When SrPdZnGa (R3m) is calculated with TM (remark: doubtful: it includes the strain energy of another functional's geometry), the ΔHf is -0.45 eV atom⁻¹. When BaSr2Cd2O5 (C2/m) is calculated with HSE06, the calculated band-gap energy is 3.19 eV. We ran PET-OMAD-S (machine-learned potential) on Ca4AsTe2Cl (I4/mmm) and found that its ΔHf is -1.65 eV atom⁻¹. When ordered GdInSe2.5S0.5 (Cm) is calculated with r2SCAN+D3(BJ) (remark: without LO-TO splitting), the ω_max(Γ) is 280 cm-1.